{"compound": "N-for-O substitution in the near-interface region of an a-Al₂O₃/bixbyite In₂O₃(001) stack", "system": "0.1 Å into the bixbyite In2O3 from interface 1", "method": "r2SCAN", "remark": "one site in one model; a metastable level in HSE06; includes a wider rearrangement of the stack; the same calculation in HSE06 missed its lab check", "(+2/+1) charge-transition level measured from the valence-band top of bixbyite In₂O₃ [eV]": 1.05, "(+1/0) charge-transition level measured from the valence-band top of bixbyite In₂O₃ [eV]": 0.31}